An O atom (bonded to 2 Ga and 1 Zn; 2.57 Å from the defect) at an O vacancy holding one H (charge +1; as H on metal; the missing O was bonded to 1 Ga and 3 Zn; nearest metals Zn at 1.7 Å, Zn at 2.1 Å, Ga at 2.7 Å, Zn at 2.7 Å and Ga at 3.5 Å) in amorphous mixed oxide of indium, gallium and zinc in the atomic proportions 1:3:6 was studied in r2SCAN (remark: such values missed their lab check; a learned potential made the glass), where its ¹⁷O quadrupole coupling constant (C_Q) equals 5.90 MHz and its quadrupolar asymmetry parameter ηQ equals 0.29.
the decomposition Mo(PF₃)₃* → Mo(PF₃)₂* + PF₃* on MoSi₂(110) (tetragonal, Mo/Si-terminated) was studied in rev-vdW-DF2 (remark: this method puts whole depositions too far uphill; a ligand is bound by another atom than usual), where its ΔE_rxn (species adsorbed separately) equals 0.14 eV.
Within r2SCAN molecular dynamics, the Al recoil in AlN (P6₃mc) (wurtzite structure, bonded to 4 N, 192-atom cell at 0 K, kicked about 3° off [000-1], 69° from pointing at a bonded neighbour, on a line that passes 0.2 Å from the N atom 3.1 Å ahead) (remark: not checked against measurements; from the kinematics of one head-on collision with a free atom) is found to have a kinematic threshold energy Eth of incident H ions for any lasting lattice damage of 735 eV, a kinematic threshold energy Eth of incident He ions for any lasting lattice damage of 227 eV, a kinematic threshold energy Eth of incident B ions for any lasting lattice damage of 125 eV, a kinematic threshold energy Eth of incident F ions for any lasting lattice damage of 105 eV, a kinematic threshold energy Eth of incident Ar ions for any lasting lattice damage of 106 eV and a kinematic threshold energy Eth of incident As ions for any lasting lattice damage of 131 eV.
Within LAK on r2SCAN geometries, a Ga atom (bonded to 4 O; 3.29 Å from the defect) at interstitial H (charge -1; as H on metal; nearest metals Ga at 1.6 Å, Zn at 1.8 Å, Ga at 3.1 Å, In at 3.2 Å and Ga at 3.3 Å) in amorphous mixed oxide of indium, gallium and zinc in the atomic proportions 1:3:2 (remark: such values missed their lab check; a learned potential made the glass; usually not the lowest form at this charge) is found to have a nuclear quadrupole coupling constant C_Q of ⁷¹Ga of 12.6 MHz.
Within HSE06, the In–In complex (In_Ge–In_Ge) in Ge (net spin 0 μB at charge 0 and 1 μB at charge -1) (remark: the pair isn't bound at some charges; from an extrapolated curve; such barriers missed their lab check, and real ones can be far lower) is found to have a classical barrier to electron trapping by the defect in charge state 0, from configuration-coordinate curves of 0.14 eV.
An In atom (bonded to 6 O; 2.66 Å from the defect) at an O vacancy (charge +2; the missing O was bonded to 3 In; nearest metals In at 2.7 Å, In at 2.7 Å, Ga at 2.8 Å, In at 2.9 Å and In at 3.2 Å) in amorphous oxide of In and Ga in the atomic ratio 1:1 was studied in LAK on r2SCAN geometries (remark: such values missed their lab check, which had only other elements; a learned potential made the glass), where its quadrupole coupling constant C_Q of ¹¹⁵In equals -382 MHz.
An F atom (in C5H2F6O2; bonded to C; F-C 1.34 Å; one of 3 alike) of reacted hexafluoroacetylacetone (enol) (inserted into a surface Si-Si bond) on Si(100)-(2×1), with one F on each dimer atom (coverage 0.85 per nm²) was studied in r2SCAN+rVV10 (remark: other products may be lower), where its height h above the top non-H atom of the adsorbate-free slab equals 2.3 Å.
Within rev-vdW-DF2, an ordered monolayer of the thiol C11H24S (R-SH → RS* + ½ H2, R = undecyl) on bare Al(111) (4.84 molecules per nm², 1 per cell) (remark: this kind of calculation missed its lab check; such changes were mostly too negative; a thicker slab binds a little more weakly) is found to have a change in work function after coating (Δφ) of -0.92 eV.
substitutional Li on the Ta site in amorphous Cu₅₀Ta₅₀ (mean over sites) was studied in RPBE on r2SCAN geometries (remark: the same calculation in r2SCAN missed its lab check; a learned potential made the glass; some hops end in hardly any well; only 1 site gave a value; sites were chosen for an easy hop of the host's atom), where its ΔEa vs Ta self-diffusion, vacancy hop (barrier difference − binding) equals -0.92 eV.
Within RPBE on r2SCAN geometries, the recoil ejection of TiO3 from the surface of initially bare TiN(100), then modified (N replaced by O: 8.4 per nm²) (kick along the outward normal to the group TiO3 as a whole with ligands that it shared with its neighbours, which has 2 Ti-N and 12 O-Ti bonds to the surface and whose Ti lies 0.36 Å below the highest atom, 0.71 nm² cell at 0 K) (remark: not checked against measurements) is found to have an energy required to fully detach neutral TiO₃ without re-optimisation of either fragment of 17.98 eV.
Within DD-PBE0 on HSE06 geometries, the vacancy–N complex (V_Al–N_O) in theta-Al₂O₃ (C2/m) (charge +3, spin 1/2, on the Al site with 4 O at a mean 1.77 Å and the O site with 3 Al at a mean 1.83 Å, about Cs symmetry) is found to have an integrated spin density summed over all Al sites of 0.02 electrons, an integrated spin density summed over all N sites of 0.52 electrons and an integrated spin density summed over all O sites of 0.47 electrons.
La on Zr's site next to a vacancy of O in monoclinic ZrO2 (P21/c) (charge +2, spin 1/2, on the O site with 3 Zr at a mean 2.09 Å, about C1 symmetry, nucleus: Zr with 6 O at 1.98 to 2.15 Å, 2.15 Å from the atom with the most spin) was studied in r2SCAN on HSE06 geometries (remark: the isotropic part lacks core polarization; in a test radical the isotropic part was over 25% off the all-electron value), where its anisotropic component (A∥ − A_iso)/2 of the ⁹¹Zr hyperfine tensor equals 0.22 MHz.